Computed values

Ba4OF6 in #186 | r2SCAN | elastic constant (C11): 67.3 GPa | elastic constant (C12): 59.1 GPa | elastic constant (C13): 30.8 GPa | elastic constant (C33): 48.5 GPa | elastic constant (C44): 13.0 GPa
NbMnRuGe in #216 | r2SCAN | elastic constant (C11): 403 GPa | elastic constant (C12): 169 GPa | elastic constant (C44): 107 GPa
Ac2NpN2Te2 in C2/m | r2SCAN+rVV10 | elastic constant (C11): 149 GPa | elastic constant (C12): 35.3 GPa | elastic constant (C13): 35.6 GPa | elastic constant (C22): 111 GPa | elastic constant (C23): 46.9 GPa | elastic constant (C33): 96.8 GPa
DyWO4Br in #2 | r2SCAN | elastic constant (C45): 1.9 GPa | elastic constant (C46): 2.7 GPa | elastic constant (C56): 3.3 GPa
AgRhF4 in #15 | r2SCAN | elastic constant (C11): 107 GPa | elastic constant (C12): 32.6 GPa | elastic constant (C13): 46.7 GPa | elastic constant (C22): 40.8 GPa | elastic constant (C23): 28.8 GPa | elastic constant (C33): 65.8 GPa
GdWB4 in #55 | r2SCAN | elastic constant (C11): 501 GPa | elastic constant (C12): 78.1 GPa | elastic constant (C13): 104 GPa | elastic constant (C22): 497 GPa | elastic constant (C23): 113 GPa | elastic constant (C33): 436 GPa
NaBi in P4/mmm | r2SCAN+rVV10 | elastic constant (C11): 73.2 GPa | elastic constant (C12): 22.4 GPa | elastic constant (C13): 15.7 GPa | elastic constant (C33): 56.5 GPa | elastic constant (C44): 12.4 GPa | elastic constant (C66): 10.0 GPa
C10H18MnN2O8 in #14 | r2SCAN+rVV10 | elastic constant (C44): 8.4 GPa | elastic constant (C55): 11.2 GPa | elastic constant (C66): 9.0 GPa | elastic constant (C15): -3.5 GPa | elastic constant (C25): -1.5 GPa | elastic constant (C35): -10.5 GPa
Mn2Si2O7 in #63 | r2SCAN+U | elastic constant (C44): 71.1 GPa | elastic constant (C55): 20.1 GPa | elastic constant (C66): 13.2 GPa
SrAu4Al4 in #87 | r2SCAN | elastic constant (C16): 3.9 GPa
Ba6BiTe2I3 in #12 | r2SCAN+rVV10 | elastic constant (C44): 24.5 GPa | elastic constant (C55): 24.3 GPa | elastic constant (C66): 16.8 GPa | elastic constant (C15): -11.8 GPa | elastic constant (C25): 11.9 GPa | elastic constant (C35): 0.2 GPa
LaNi in Cmcm | r2SCAN | elastic constant (C11): 85.1 GPa | elastic constant (C12): 40.8 GPa | elastic constant (C13): 44.1 GPa | elastic constant (C22): 55.2 GPa | elastic constant (C23): 54.6 GPa | elastic constant (C33): 78.1 GPa